Computed values

formula; symmetry; system; functional; remark; result
TaTi5Fe2; P-4m2, tetragonal; -; EAM (force field); doubtful: the cell and its end members may not have kept one structure; E_mix (ref. Ta3Fe and Ti3Fe, both Pm-3n) 47.16 meV per atom
Cu3AsS4; Pmn21; P substituting for S (site 2 of 3), 1 in 16; GGA-PBEsol; -; D(E) averaged from about 0.4 eV below to about 0.4 eV above E_F 0.281 states/eV per atom
MgIn2; P-62m; (10-10) surface, 14.5 Å film; GGA-PBEsol; doubtful; D(E) averaged from about 0.2 eV below to about 0.2 eV above E_F 0.460 states/eV per atom
CaHgSn; P63mc; (10-10) surface, 12.5 Å film; LDA; doubtful: it includes the strain energy of another functional's geometry; surface energy 1.13 J m⁻²
MnAl2; Fddd; (010) surface, 7.9 Å film; r²SCAN; doubtful; work function Φ 4.69 eV
SrLaAgZn; Pm, monoclinic; -; PET-MAD-S 1.6 (machine-learned potential); doubtful: it relaxed to a cell whose proportions differ from the given one's by over 8%; E_mix (ref. Sr2AgZn and La2AgZn, both Amm2) 11.55 meV per atom
ScHfPt; Pnma, orthorhombic; neutral Sc antisite on the Pt site (Sc_Pt), 24-site supercell; GGA-PBEsol; -; D(E) averaged from about 0.4 eV below to about 0.4 eV above E_F 0.860 states/eV per atom
AgCoF4; Cmmm, orthorhombic; (0 1 0) surface, slab thickness = 7.2 Å; r²SCAN+rVV10; not the ground state; ionization energy 7.60 eV
YbAu3; Pmmn, orthorhombic; (1 0 0) surface, slab thickness = 4.9 Å; GGA-PBEsol; -; work function Φ 4.39 eV
LaCoAl; Pbcm, orthorhombic; Pd replacing Co (Pd_Co), sublattice concentration 1/8; vdW-DF-C09; -; D(E) averaged from about 0.4 eV below to about 0.4 eV above E_F 0.792 states/eV per atom
Ni4Cu3In3; P-3m1, trigonal; Zn replacing Cu (Zn_Cu) (6-fold site), sublattice concentration 1/9; r²SCAN; -; D(E) averaged from about 0.4 eV below to about 0.4 eV above E_F 0.549 states/eV per atom
Pt3Cu2Al3; P4mm, tetragonal; neutral Cu antisite on the Al site (Cu_Al) (next to 6 Al, 4 Cu and 2 Pt), 32-site supercell, all Δμ = 0 relative to the elemental phases; HSE; doubtful: it includes the strain energy of another functional's geometry; formation energy 0.14 eV